First-principles data

[r2SCAN+rVV10] cubic cesium dodecachlorododecaborate (Cs2B12Cl12) (Fm-3, no. 202): dNN(B–B) = 1.77 Å, nearest-neighbour bond length d(B–Cl) = 1.79 Å, nearest-neighbour bond length d(Cs–Cl) = 3.77 Å
[r2SCAN+rVV10] hexagonal KAgTe (P6_3/mmc, no. 194): nearest-neighbour bond length d(Ag–Te) = 2.76 Å, nearest-neighbour bond length d(K–Ag) = 3.61 Å
[r2SCAN] HgB12H12 (C2/c): nearest-neighbour bond length d(B–H) = 1.19 Å, nearest-neighbour bond length d(Hg–H) = 1.93 Å
[r2SCAN] cubic MgTaFe4 (F-43m, no. 216): dNN(Fe–Fe) = 2.40 Å, nearest-neighbour bond length d(Mg–Fe) = 2.83 Å, nearest-neighbour bond length d(Ta–Fe) = 2.84 Å
[r2SCAN+rVV10] monoclinic C16H14N4 (P2_1/c, no. 14): nearest-neighbour bond length d(C–H) = 1.08 Å, dNN(N–N) = 1.32 Å, nearest-neighbour bond length d(C–N) = 1.34 Å, dNN(C–C) = 1.39 Å
[r2SCAN] orthorhombic Sc5Rh6Au (Immm, no. 71): nearest-neighbour bond length d(Sc–Rh) = 2.68 Å, nearest-neighbour bond length d(Rh–Au) = 2.82 Å
[r2SCAN] Na3Ca2OsO6 (C2/m): nearest-neighbour bond length d(Os–O) = 2.00 Å, nearest-neighbour bond length d(Ca–O) = 2.31 Å, nearest-neighbour bond length d(Na–O) = 2.34 Å
[r2SCAN+rVV10] SbTe3 (P4/mmm): nearest-neighbour bond length d(Sb–Te) = 3.15 Å, dNN(Te–Te) = 3.15 Å
[r2SCAN] RuAsP (Pmn21): nearest-neighbour bond length d(Ru–P) = 2.34 Å, nearest-neighbour bond length d(As–P) = 2.37 Å
[r2SCAN+rVV10] monoclinic CsRb5Br6 (C2/m, no. 12): nearest-neighbour bond length d(Rb–Br) = 3.37 Å, nearest-neighbour bond length d(Cs–Br) = 3.54 Å
[r2SCAN+rVV10] monoclinic CsInNbCl6 (C2/c, no. 15): nearest-neighbour bond length d(Nb–Cl) = 2.39 Å, nearest-neighbour bond length d(In–Cl) = 2.85 Å, nearest-neighbour bond length d(Cs–Cl) = 3.35 Å
[r2SCAN+rVV10] monoclinic KAcZnS3 (P2_1/m, no. 11): nearest-neighbour bond length d(Zn–S) = 2.27 Å, nearest-neighbour bond length d(Ac–S) = 2.94 Å, nearest-neighbour bond length d(K–S) = 3.24 Å